Calculations on a vacuum-separated ZrO2 (001) slab containing 8 cation layers and constructed from the monoclinic structure (space group P21/c) (2 H2O adsorbed on each surface per 27 Å² cell) with LDA on r2SCAN+rVV10 geometries (remark: the same calculation in r2SCAN+rVV10 missed its lab check) yield a surface energy (mean of both faces, relative to the crystal and free H2O at 0 K) of -0.39 J/m2 and an energy change from the bare film (per H2O taken up, negative if favorable) of -1.872 eV.

With r2SCAN on r2SCAN+rVV10 geometries, we obtain for a vacuum-separated Hf0.5Zr0.5O2 (100) slab containing 6 cation layers and constructed from the monoclinic structure (space group P21/c) (interleaved Hf and Zr planes, top and bottom surfaces each with 2 H2O adsorbed per 27 Å² cell) (remark: the same calculation in r2SCAN+rVV10 missed its lab check) a surface energy (mean of both faces, relative to the crystal and free H2O at 0 K) of -0.13 J/m2 and an energy change from the bare film (per H2O taken up, negative if favorable) of -1.685 eV.

With HSE06 on r2SCAN+rVV10 geometries, we obtain for a vacuum-separated HfO2 (100) slab containing 6 cation layers and constructed from the monoclinic structure (space group P21/c) (1 H2O adsorbed on each surface per 27 Å² cell) (remark: the same calculation in r2SCAN+rVV10 missed its lab check) a surface energy (mean of both faces, relative to the crystal and free H2O at 0 K) of 0.77 J/m2 and an energy change from the bare film (per H2O taken up, negative if favorable) of -1.785 eV.